DFT results

* Bi$_6$WO$_{12}$(14-50) surface in R-3: DFT (r2SCAN) valence band maximum below the vacuum level 4.9 eV
* NaSrBr3 in R-3: DFT (r2SCAN) G-modulus 7 GPa, Young's modulus 19 GPa
* Fe$_2$(CH$_4$N$_2$S)$_2$(NO)$_4$(S$_2$O$_3$) in P-1, (010) surface: DFT (r2SCAN) (remark: on (010), next to Fe and S) r2SCAN final-state (FS) energy of H$_2$ split into neighbouring adsorbates 1.04 eV
* Sc$_{10}$Ge$_3$Sb$_3$ in P-62m: DFT (r2SCAN) G-modulus 58 GPa, Young's modulus 142 GPa